First-principles data

LAK on r2SCAN geometries predicts that a Ga atom (bonded to 4 O; 2.68 Å from the defect) at interstitial H (charge +1; as a hydroxyl; nearest metals Ga at 2.5 Å, Ga at 2.6 Å, Ga at 2.6 Å, Ga at 2.7 Å and Ga at 3.3 Å) in amorphous Ga-Zn oxide (Ga:Zn = 5:1) (remark: such values missed their lab check; a learned potential made the glass; includes a lasting rearrangement of the glass) has a ⁷¹Ga quadrupole coupling C_Q (eQV_zz/h) of 19.4 MHz. DFT (r2SCAN) predicts that a Ga atom (bonded to 5 O; 3.13 Å from the defect) at an O vacancy holding two H (charge +2; as one H on metal and a hydroxyl; the missing O was bonded to 1 In and 2 Ga; nearest metals Ga at 1.8 Å, Ga at 1.9 Å, In at 2.3 Å, Ga at 3.1 Å and Ga at 3.3 Å) in amorphous In-Ga oxide (In:Ga = 1:5) (remark: such values missed their lab check; a learned potential made the glass; the sign means little, as η is near 1) has a ⁷¹Ga quadrupole coupling C_Q (eQV_zz/h) of 10.0 MHz and an electric field gradient asymmetry parameter of 0.95. LAK on r2SCAN geometries gives a Ga atom (bonded to 4 O; 2.66 Å from the defect) at interstitial H (charge +1; as a hydroxyl; nearest metals Ga at 2.3 Å, Ga at 2.5 Å, Ga at 2.5 Å, Ga at 2.7 Å and Zn at 2.8 Å) in amorphous Ga-Zn mixed oxide with a molar Ga-to-Zn ratio of 2:1 (remark: such values missed their lab check; a learned potential made the glass; includes a lasting rearrangement of the glass) a ⁷¹Ga quadrupole coupling C_Q (eQV_zz/h) of 15.5 MHz. HSE06 on r2SCAN geometries predicts that a Ga atom (bonded to 4 O; 3.17 Å from the defect) at an O vacancy (charge 0; the missing O was bonded to 1 Ga and 2 Zn; nearest metals Zn at 1.5 Å, Ga at 1.7 Å, Zn at 1.9 Å, Ga at 3.2 Å and In at 3.6 Å) in amorphous multicomponent oxide with In, Ga and Zn cations in a mole ratio of 1:4:1 (remark: such values missed their lab check; a learned potential made the glass; includes a lasting rearrangement of the glass) has a ⁷¹Ga quadrupole coupling C_Q (eQV_zz/h) of 14.7 MHz. HSE06 on r2SCAN geometries predicts that a Ga atom (neighbours O at 1.85, 1.86 and 1.87 Å; H at 1.62 Å; nearest metal Ga at 3.05 Å; 1.62 Å from the defect) at an O vacancy holding one H (charge +1; as H on metal; the missing O was bonded to 2 In and 2 Ga; nearest metals Ga at 1.9 Å, Ga at 2.2 Å, In at 2.4 Å, In at 2.4 Å and Zn at 3.5 Å) in amorphous In-Ga-Zn oxide (In:Ga:Zn = 2:3:1) (remark: such values missed their lab check; a learned potential made the glass) has a ⁷¹Ga quadrupole coupling C_Q (eQV_zz/h) of 8.6 MHz and an electric field gradient asymmetry parameter of 0.44. HSE06 on r2SCAN geometries predicts that a Ga atom (bonded to 4 O at 1.80 to 1.85 Å) in amorphous Ga₂O₃ (a-Ga₂O₃) (quenched structure 5, no defects) (remark: such values missed their lab check; a learned potential made the glass; the sign means little, as η is near 1) has a ⁷¹Ga quadrupole coupling C_Q (eQV_zz/h) of -13.9 MHz. HSE06 on r2SCAN geometries predicts that a Ga atom (bonded to 4 O; 2.45 Å from the defect) at an O vacancy (charge 0; the missing O was bonded to 1 In, 1 Ga and 1 Zn; nearest metals In at 1.8 Å, Ga at 2.5 Å, Zn at 2.6 Å, Zn at 2.7 Å and In at 3.3 Å) in amorphous multicomponent oxide with In, Ga and Zn cations in a mole ratio of 3:2:1 (remark: such values missed their lab check; a learned potential made the glass; it may ionize in a larger cell) has a ⁷¹Ga quadrupole coupling C_Q (eQV_zz/h) of 30.8 MHz. HSE06 on r2SCAN geometries gives a Ga atom (bonded to 5 O; to 4 O without the defect; 2.97 Å from the defect) at an O vacancy with one H 3.6 Å away (charge -1; as H on metal; the missing O was bonded to 1 In and 2 Ga; the metals nearest to the vacant site are In at 1.5 Å, Ga at 1.7 Å, In at 2.5 Å, Ga at 3.0 Å and Ga at 3.3 Å) in amorphous In-Ga mixed oxide with a molar In-to-Ga ratio of 1:2 (remark: such values missed their lab check; a learned potential made the glass; metals trap two of the electrons, and in HSE06 such forms are almost never as stable as charge +1) a ⁷¹Ga quadrupole coupling C_Q (eQV_zz/h) of -21.4 MHz. DFT (r2SCAN) gives a Ga atom (bonded to 4 O at 1.79 to 1.89 Å) in amorphous multicomponent oxide with In, Ga and Zn cations in a mole ratio of 1:3:6 (quenched structure 6, no defects) (remark: such values missed their lab check; a learned potential made the glass) a ⁷¹Ga quadrupole coupling C_Q (eQV_zz/h) of 16.4 MHz and an electric field gradient asymmetry parameter of 0.77. DFT (r2SCAN) predicts that a Ga atom (bonded to 4 O; 3.01 Å from the defect) at interstitial H (charge -1; as a hydroxyl; nearest metals Zn at 2.4 Å, Ga at 2.5 Å, Ga at 2.6 Å, Zn at 2.7 Å and Ga at 3.0 Å) in amorphous Ga-Zn mixed oxide with a molar Ga-to-Zn ratio of 1:1 (remark: such values missed their lab check; a learned potential made the glass; metals trap two of the electrons; includes a lasting rearrangement of the glass) has a ⁷¹Ga quadrupole coupling C_Q (eQV_zz/h) of -20.9 MHz and an electric field gradient asymmetry parameter of 0.74. DFT (r2SCAN) predicts that a Ga atom (with a share of the trapped electrons; neighbours O at 1.84, 1.93 and 1.98 Å; nearest metal Zn at 2.71 Å; 1.69 Å from the defect) at an O vacancy holding one H (charge -1; as H on metal; the missing O was bonded to 1 In, 1 Ga and 2 Zn; nearest metals Ga at 1.7 Å, Zn at 1.9 Å, In at 2.1 Å, Zn at 2.2 Å and Zn at 3.4 Å) in amorphous InGaZnO₄ generated with a cooling rate of 270 K/ps (remark: such values missed their lab check; a learned potential made the glass; metals trap two of the electrons, and in HSE06 such forms are almost never as stable as charge +1) has a ⁷¹Ga quadrupole coupling C_Q (eQV_zz/h) of 21.5 MHz and an electric field gradient asymmetry parameter of 0.27. HSE06 on r2SCAN geometries gives a Ga atom (bonded to 4 O; 3.59 Å from the defect) at interstitial H (charge -1; as a hydroxyl; nearest metals Ga at 2.5 Å, In at 2.5 Å, In at 2.9 Å, In at 2.9 Å and Ga at 2.9 Å) in amorphous In-Ga mixed oxide with a molar In-to-Ga ratio of 2:1 (remark: such values missed their lab check; a learned potential made the glass; metals trap two of the electrons, and in HSE06 such forms are almost never as stable as charge +1; includes a lasting rearrangement of the glass; the sign means little, as η is near 1) a ⁷¹Ga quadrupole coupling C_Q (eQV_zz/h) of 18.0 MHz.